DFT results

[r2SCAN] alpha-Al2O3 [R-3c], C on O's site next to a vacancy of O, charge 0, atom: C with 4 Al at 1.87 to 1.99 Å, part of the defect: ground-state q_Bader(C) = -2.81 e
[HSE06 on r²SCAN geometries] amorphous mixed oxide of indium, gallium and zinc in the atomic proportions 2:1:1, H atom (neighbours Zn at 1.73 Å (which has 4 O); nearest O at 2.36 and 2.38 Å) with the most spin in its sphere at interstitial H (charge 0; as H on metal; nearest metals Zn at 1.7 Å, In at 2.5 Å, Ga at 2.6 Å, In at 2.7 Å and In at 2.7 Å) (remark: a learned potential made the glass; this form is never the stable one in HSE06): s contribution to the local spin moment in the PAW sphere = 0.242 electrons
[r²SCAN+rVV10] NEt3 adsorbed on bare RuO2(110), adsorbed as the whole molecule, 0.85 per square nanometre (remark: the slab's magnetism is unchecked; the slab's magnetism is probably much exaggerated): Bader charge on the adsorbate (net, positive for electron loss) = 0.26 e, adsorbate-induced work function change = -1.10 eV, absolute value of the Hirshfeld magnetic moment on the adsorbate = 0.00 Bohr magnetons
[optB88-vdW//rev-vdW-DF2] fragmentation of adsorbed Si2H6 into adsorbed SiH3SiH2 and one hydrogen adatom on the Si-terminated (111) face of C54 TiSi2 precovered with bromine at an areal density of 8.8 atoms/nm², 1.36 nm² surface supercell (remark: not checked against measurements; the surface itself rearranges; the layer rearranges into a higher form than its reference, and a lower one may exist; an adsorbed state may be short-lived; the layer has a lower arrangement that the search missed; the search may have missed a lower arrangement of the layer; may include a further rebuilding of the surface; the layer is metastable): energy of reaction with all species adsorbed separately = 0.39 eV
[r²SCAN on r²SCAN+rVV10 geometries] amorphous phase of Si4O5N2, one HCl molecule, single-cell bottleneck in a ring containing 6 silicon, 1 nitrogen and 5 oxygen atoms, center-to-nearest-atom distance 1.93 Å in the pristine glass, closest approach 2.25 Å between H and O (remark: not checked against measurements; a learned potential made the glass; for the intact gas, which may also react with the glass): Ea for permeation (highest transition state on the easiest route through the glass vs. the free gas) = 2.67 eV, activation energy for diffusion, from the most stable site to the top of the easiest path through the glass = 2.87 eV
[HSE06 on r²SCAN geometries] amorphous InGaZnO4 of low density (4.75 g/cm³), O atom (bonded to 2 Ga and 1 Zn; 3.32 Å from the defect) at an O vacancy holding two H (charge 0; as two H on metals; the missing O was bonded to 2 In and 1 Zn; nearest metals In at 2.1 Å, In at 2.5 Å, Zn at 2.5 Å, Zn at 2.6 Å and Zn at 3.7 Å) (remark: such values missed their lab check; a learned potential made the glass): ¹⁷O quadrupole coupling C_Q (eQV_zz/h) = 4.98 MHz
[transition-state theory on rev-vdW-DF2//r²SCAN+rVV10] OH-covered wurtzite CoO(0001) (5.7 bridging OH/nm²) as a model for the native oxide on Co, reaction [C2H3O2]* + MoCl5 → Cl* + [C2H3O2]MoCl4* at a full inhibitor layer of acetic acid (bound by AcOH + OH* → C2H3O2* + H2O; 5.7 per nm²), less one molecule per cell,, cell footprint 1.40 nm², gas pressure set to 10 Pa (remark: not checked against measurements; from a constrained structure, not a true saddle; its electronic state is in doubt; other bonds change too; the product can fall back, so it assumes a further step that takes 1 s; this method nearly closes the oxide's gap; with estimated vibrations): log10 of the net rate per site in s⁻¹ at 250 °C, ignoring competing reactions = -7.6, log10 of the net rate per site in s⁻¹ at 400 °C, ignoring competing reactions = -8.9, log10 of the net rate per site in s⁻¹ at 550 °C, ignoring competing reactions = -9.7
[ωB97M-V//ωB97X-D3(BJ)] production of NH2⁻ plus HfF by dissociative attachment of a free electron to vapor-phase HfF(NH2) (remark: not checked against measurements; the spin-orbit correction may lower a closed shell slightly too much): thermodynamic threshold (T = 0 K) = 3.71 eV
[a collision-limit estimate on PBE0-D3(BJ)] gas-phase reaction AgCl(C2H4) → AgCl + C2H4 (remark: not checked against measurements): log10(k∞,max/s⁻¹) at 200 °C = 4.6, log10(k∞,max/s⁻¹) at 300 °C = 6.8, log10(k∞,max/s⁻¹) at 400 °C = 8.3
[LDA on r²SCAN geometries] O1 Zn1 [P6_3mc], (0001) ESF: −eΔφ across the fault, going toward the cation face (φ = electrostatic potential) = -0.219 eV
[PBE0-D3(BJ)//ωB97X-D3(BJ)] gaseous SiFBr2, name: dibromofluorosilyl radical: adiabatic ionization potential = 8.01 eV
[r²SCAN+rVV10] monoclinic (P21/c) HfO2 with Si on 18.8% of the cation sites, stress-free, one quasi-random Hf26Si6O64 cell (remark: the monoclinic phase is strongly distorted): Born effective charge Z* of Si (average) = 4.16 e, Born effective charge Z* of Hf (average) = 5.08 e, Born effective charge Z* of O (average) = -2.45 e
[ωB97X-D3(BJ)] gaseous Se(CF3)2⁺, doublet, cation of: bis(trifluoromethyl)selenium: Se Hirshfeld charge = 0.55 e, Hirshfeld charge on each trifluoromethyl ligand = 0.23 e, Hirshfeld ρs(Se) = 0.93, Hirshfeld spin population on each trifluoromethyl ligand = 0.03
[r²SCAN on r²SCAN+rVV10 geometries] hydroxylated α-quartz SiO2(0001) (9.7 geminal OH/nm²), Cl atom (bonded to B; one of 3 alike) of intact adsorbed BCl3, surface coverage 0.70 nm⁻²: ground-state partial charge on Cl from Bader analysis = -0.71 e, Bader charge of Cl with the core hole (hole charge included) = 0.04 e, Bader electron gain ΔN of the adsorbate in response to core ionization (overestimates the transferred charge) = 0.09, initial-state Cl 2p3/2 CLS range over like atoms (max − min) = 0.31 eV
[ωB97M-V//ωB97X-D3(BJ)] gas-phase bond cleavage in VCl3(SH)⁻ yielding VCl2(SH) + Cl⁻ (remark: not checked against measurements; unsure, as CCSD(T) disagrees): D(0 K) = 3.33 eV
[r²SCAN+rVV10] a-SiOₓ (x = 1.5, Si44O66 model), reaction Si-O + H2O → Si-OH + H-O of one molecule with one Si-O bond, at one 1.64 Å bond picked for a low transition state, with the attacked Si bonded to 3 O and 1 Si, and the leaving O to 2 Si at an angle of 141° to the bond, with the molecule beside it, before it reacts (remark: the glass is a bond-switching model): r(Si_attacked–O_leaving) = 1.64 Å, interatomic distance from the attacked Si center to the O of the reacting molecule = 3.99 Å, internuclear distance r from the transferred H to the O of the attacking molecule = 0.97 Å, d(O_leaving–H_transferred) = 3.49 Å
[r²SCAN with spin–orbit coupling + Boltzmann transport with a constant relaxation time] Ga1 Sn3 Zr5 [P6_3/mcm], relaxed using the r2SCAN functional (remark: the same calculation in r2SCAN missed its lab check on Hall coefficients for a constant mean free path; the mean Hall coefficient's sign depends on the scattering that is assumed; may not be converged; so anisotropic that a polycrystal's value can lie far from the mean): low-field Hall coefficient R0 for H ∥ a at T = 295 K = 0.505 ×10⁻¹⁰ m³/C, ordinary Hall resistivity per unit field ρH/B at 295 K for weak B along c (negative for electron-like conduction) = 4.63 ×10⁻¹⁰ m³/C, direction-averaged ordinary low-field Hall coefficient RH at 295 K (negative for electrons) = 1.88 ×10⁻¹⁰ m³/C
[ωB97X-D3(BJ)] gas-phase reactant complex for Ru(C6H6) + Si(NH2)4 → RuH(NHSi(NH2)3)(C6H6), triplet; second reactant: a molecular model of an amino group; surface modeled: silicon nitride: d(H–N) for the bond broken by the reaction = 1.01 Å, H-N Mayer bond order (bond broken by the reaction) = 0.93, separation of the ruthenium and hydrogen atoms between which the reaction forms a bond = 2.70 Å, Mayer bond index of the Ru-H bond that the reaction creates = 0.00, separation of the ruthenium and nitrogen atoms between which the reaction forms a bond = 2.24 Å, Mayer bond index of the Ru-N bond that the reaction creates = 0.35
[r2SCAN] amorphous mixed oxide of indium, gallium and zinc in the atomic proportions 1:3:6, In atom (bonded to 5 O; 3.58 Å from the defect) at an O vacancy holding one H (charge +1; as H on metal; the missing O was bonded to 1 Ga and 2 Zn; nearest metals Ga at 1.8 Å, Zn at 1.9 Å, Zn at 2.3 Å, Zn at 2.6 Å and Ga at 3.3 Å) (remark: not checked against measurements; a learned potential made the glass; without the cell's charged background, about 0.2 eV higher per unit of positive charge; with the core hole its sign may differ): initial-state In 1s core-level binding energy shift relative to the In average in the defect-free film = 0.28 eV, change in the atom's initial-state In 1s binding energy on introducing the defect = 0.06 eV
[ωB97X-D3(BJ)] gaseous ICl⁺, doublet, cation of: iodine monochloride: interatomic distance d(I-Cl) = 2.213 Å
[HSE06 ΔSCF on r²SCAN geometries] amorphous mixed oxide of indium, gallium and zinc in the atomic proportions 2:1:3, In atom (with a share of the trapped electrons; neighbours O at 2.20, 2.28 and 2.34 Å; nearest metal Ga at 3.21 Å; 1.92 Å from the defect) at an O vacancy (charge 0; the missing O was bonded to 2 In, 1 Ga and 1 Zn; nearest metals In at 1.9 Å, In at 2.2 Å, Ga at 2.4 Å, Zn at 3.0 Å and Zn at 3.4 Å) (remark: not checked against measurements; a learned potential made the glass; includes a lasting rearrangement of the glass): ΔEB(In 3d) with respect to the pristine-film In average = -0.49 eV
[RPBE//rev-vdW-DF2] loss of one H atom from adsorbed C2H4 to the Rh(111) surface, leaving CH2CH* and H*, at a CH3C precoverage of 6.0 per nm², 1.01 nm² surface supercell (remark: the reactant is unbound in this method, so this means little): energy barrier for the surface reaction from the adsorbed initial state = 0.77 eV
[transition-state theory on ωB97M-V//r²SCAN+rVV10] a-Ta2O5 (4.7 OH/nm²), tricarbonyl(trimethylenemethane)ruthenium adsorbed on a full inhibitor layer of aniline (bound by aniline + OH* → C6H6N* + H2O; 3.9 per nm²), cell footprint 1.27 nm², gas pressure set to 10 Pa (remark: not checked against measurements; one patch of a glass that a learned potential made; the slab has a lower form; with estimated vibrations): log₁₀ of the equilibrium fractional surface coverage of the undissociated molecule at 250 °C, reactions excluded = -8.4
[harmonic transition-state theory on r²SCAN+rVV10//rev-vdW-DF2] Si2H6* → SiH3SiH2* + H* on Ru(0001) precovered with 5.9 O/nm², 1.02 nm² surface supercell (remark: the same calculation in rev-vdW-DF2 missed its lab check on clean surfaces' barriers; an adsorbate has partly split; it may split as it lands): log10 k_fwd (s⁻¹) at 200 °C = 12.7, log10 k_fwd (s⁻¹) at 300 °C = 12.8, log10 k_fwd (s⁻¹) at 400 °C = 12.9
[ωB97M-V//ωB97X-D3(BJ)] gas-phase electron-impact dissociative ionization NbBr5 + e⁻ → Br⁺ + NbBr4 + 2e⁻ (remark: not checked against measurements; far from the other functionals): thermodynamic threshold (T = 0 K) = 13.59 eV
[LAK on r²SCAN geometries] amorphous mixed oxide of indium, gallium and zinc in the atomic proportions 1:3:2, Ga atom (bonded to 5 O; 3.82 Å from the defect) at an O vacancy holding two H (charge +2; as one H on metal and a hydroxyl; the missing O was bonded to 2 Ga and 1 Zn; nearest metals Ga at 1.9 Å, Ga at 2.0 Å, Zn at 2.9 Å, Ga at 3.3 Å and Ga at 3.3 Å) (remark: such values missed their lab check; a learned potential made the glass): ⁷¹Ga quadrupole coupling C_Q (eQV_zz/h) = 25.4 MHz
[RPBE on rescaled r²SCAN geometries] WN [Pm-3m], H trapped at a vacancy of W (remark: not checked against measurements): log₁₀ cv for 50% H trapping at 100 °C (cv in vacancies per host atom) = -9.5, log₁₀ cv for 50% H trapping at 400 °C (cv in vacancies per host atom) = -5.9, log₁₀ cv for 50% H trapping at 800 °C (cv in vacancies per host atom) = -4.2
[scalar-relativistic r²SCAN] an isolated pair of neutral Mo and La atoms, lowest electronic state found, the interaction energy over the bare nuclei's repulsion (remark: not checked against measurements; r2SCAN's free La atom has a configuration that isn't the lowest in CCSD(T)): screening function χ at an internuclear separation of 1.1 Å = 0.00519, screening function χ at an internuclear separation of 1.2 Å = 0.00359, screening function χ at an internuclear separation of 1.3 Å = 0.00244, screening function χ at an internuclear separation of 1.4 Å = 0.00159, screening function χ at an internuclear separation of 1.5 Å = 0.000998, screening function χ at an internuclear separation of 1.6 Å = 0.000582
[DLPNO-CCSD(T)/CBS//B3LYP-D4 plus ωB97M-V/SMD solvation] the aqueous cleavage of the In-As bond of In(OH)2(H2O)-AsH2 (a cluster model of InAs) by OH⁻, 3 further explicit waters, etchant at 1 mol/L, an alternative to the lowest path found, hydrolysis (remark: this method missed its lab check; the metal has fewer neighbors than in many solids, so may react far more easily than its film; the metal may hold too few waters; ωB97M-V's barriers on metals are below measured ones): Gibbs free energy barrier at 25 °C (largest rise from the reactants or any preceding minimum) = 114.8 kJ mol⁻¹
[B2GP-PLYP-D3(BJ)//ωB97X-D3(BJ)] gas-phase dissociative electron attachment e⁻ + BMe2(PH3) → BMe(PH3)⁻ + CH3 (remark: not checked against measurements): thermodynamic threshold (T = 0 K) = 3.66 eV
[rev-vdW-DF2] CHC(O)O adsorbed on Cu(111) (remark: this method missed its lab check): formation energy relative to CH4(g), H2O(g) and H2(g) = 4.24 eV
[ωB97X-D3(BJ)] transition state for the gas-phase addition reaction MoO2I2 + NH3 → Mo(NH2O)(OH)I2, reaction path with spin multiplicity 3, step 1 of 2: modulus of the imaginary frequency ω‡ = 1059 cm⁻¹, iodine–hydrogen interatomic distance for the additional bond joining the reactants = 2.61 Å, bond order (Mayer) of the additional I···H bonding interaction between the reactants = 0.14, oxygen–nitrogen interatomic distance for the additional bond joining the reactants = 1.66 Å, bond order (Mayer) of the additional O···N bonding interaction between the reactants = 0.64, sum of Hirshfeld charges on the atoms of the first reactant = -0.50 e